Simulation summary

Rh₂Cu (P-3m1), Cu_Rh (q = 0) center, 27-atom cell, Rh-rich / HSE06 (remark: doubtful: it includes the strain energy of another functional's geometry) / formation energy: -0.12 eV
La₂ZnIn (P4/mmm), (110)-oriented surface, 13.3 Å film / rev-vdW-DF2 / density of states within about 0.2 eV of the Fermi level: 1.025 states/eV per atom
Ni₂Cu₂Al₃ (R3m), Pd_Ni center (site 2 of 2), 12.5% Pd / r2SCAN+rVV10 / density of states within about 0.4 eV of the Fermi level: 0.497 states/eV per atom
In₄Al₃P₂As₅ (P1), S_As center (site 2 of 5), 1 in 10 / LDA (remark: doubtful: it includes the strain energy of another functional's geometry) / substitution energy: -0.21 eV
La₂In (Pnma), (001)-oriented surface, 19.5 Å film / BLYP (remark: doubtful: the cells may differ in a second way, such as a distortion that only some of them made, so their differences needn't come from the stated change) / density of states within about 0.2 eV of the Fermi level: 1.180 states/eV per atom
RaPtCl₆ (R-3m) / r2SCAN / calculated band gap: 1.80 eV
LaYC₄ (P4/nmm) / PBEsol / volume: 15.0 Å³ per atom
Cs₂K₂OsO₄ (C2/m), (010)-oriented surface, 6.4 Å film / r2SCAN+D3(BJ) / ionization potential: 1.40 eV
Pd₃Au₂Cu₃ (Pmmm), Pt_Pd center (site 2 of 3), 1 in 12 / r2SCAN / density of states within about 0.4 eV of the Fermi level: 0.468 states/eV per atom
Cd3Se2Te (Imm2), (100) surface, 13.2 Å film / HSE06 / surface energy: 0.27 J/m²
YPd₅Ga (P4/mmm), Sn_Ga center, 1 in 4 / vdW-DF-cx (remark: doubtful: it includes the strain energy of another functional's geometry) / substitution energy: 0.21 eV
Sr2Zn3Al4Si (P-4m2), neutral H interstitial, 30-atom cell, from the pure elements / HSE06 (remark: doubtful: it includes the strain energy of another functional's geometry) / formation energy: 0.28 eV
Y3CuPd3Ga4 (Imm2) / PET-MAD-S 1.6 (machine-learned potential) / transverse speed of sound in a polycrystal: 2.067 km/s / elastic Debye temperature: 261.0 K
Ti2TaSn (P42/mmc), neutral Ti vacancy, 32-atom cell, from the pure elements / PBEsol / formation energy: 1.93 eV
MgCu₂SiS₄ (I-42m), (100)-oriented surface, 10.8 Å film / PBEsol / surface energy: 1.03 J/m²
CoIn₆Bi₂ (P-62m) / PBEsol / volume: 24.7 Å³ per atom
Ca₂Ge₃O₈ (C2/m) / LDA / mean electron effective mass: 0.38 electron masses
Y₂Au₂Bi (P4/mbm) / r2SCAN / volume: 24.5 Å³ per atom
Co2ZnSi (Fm-3m), Sb substituting for Si, 1 in 8 / PBEsol (remark: doubtful) / net spin moment of the cell: 2.586 μB
Cs3H2Br (P-3m1), Ba substituting for Cs (next to 6 H), 1 in 12 / r2SCAN / substitution energy: 0.37 eV
Nb₅Cr₄Fe (P4/mmm) / PBEsol+DMFT / largest lasting moment of a d shell in the paramagnet: 0.478 μB / largest instantaneous moment of a d shell: 2.000 μB / mass enhancement of the quasiparticles: 1.356
RhPd₄Ni₄ (I4/mmm), (110)-oriented surface, 16.8 Å film / r2SCAN / density of states within about 0.2 eV of the Fermi level: 0.967 states/eV per atom / spin polarisation near the Fermi level: -73.09 % / largest spin moment on one atom: 1.119 μB
Mg₃HfIn₄ (C2/m), Pb_Mg center (next to 4 Hf and 8 In), 1 in 12 / PBEsol / density of states within about 0.4 eV of the Fermi level: 0.476 states/eV per atom
MgZnO₂, film with its surfaces parallel to the (001) planes, about 12 Å thick ({110} on the underlying cubic axes) / PBEsol / lattice constant a: 3.008 Å / lattice constant b: 4.241 Å / mean distance to the nearest neighbour: 2.067 Å / height between the outermost atoms: 10.33 Å
V6Cr7 (R-3m), Mo substituting for V (15-fold site), 1 in 24 / r2SCAN / density of states within about 0.4 eV of the Fermi level: 0.974 states/eV per atom
BaAgIn₆ (P4/mmm), Pd_Ag center, 1 in 4 / r2SCAN / lattice constant a: 4.959 Å / lattice constant c: 8.969 Å / mean distance from the doped site to its 8 nearest neighbours: 2.821 Å / change in volume per atom: -1.143 %
LaTiGe (P4/nmm), (100) surface, 6.2 Å film / PBEsol / mean distance to the nearest neighbour: 2.773 Å / distance between the film's outermost nuclei: 4.269 Å / shortest distance between two atoms: 2.586 Å
Nb₂Cr₃Al (R-3m), Cd_Al center, 1 in 4 / PET-OMat-S (machine-learned potential) / substitution energy: 2.46 eV
Fr₂NaAlCl₆ (Fm-3m), Ca_Na center, 1 in 4 / PBEsol / substitution energy: 0.38 eV
Zr₆SnBi₂ (P-62m), (10-10)-oriented surface, 13.3 Å film / r2SCAN / surface energy: 1.37 J/m²
AcCuTeO₆ (P312) / PBEsol / largest spin moment on one atom: 0.930 μB
Ca₂BiAsO₆ (Cmc2₁), Ti_Bi center, 1 in 4 / r2SCAN / net spin moment of the cell: 1 μB / largest spin moment on one atom: 0.587 μB